Q: What does r2SCAN give for an isolated Sr impurity in delta′-niobium nitride?
A: The heat of solution of Sr on Nb's site is 1.41 eV, the heat of solution of Sr on Nb's site at saturation is 2.95 eV, the change of volume by one atom of Sr on Nb's site is 8.5 Å³ and the binding energy of Sr on Nb's site with a vacancy is 0.55 eV.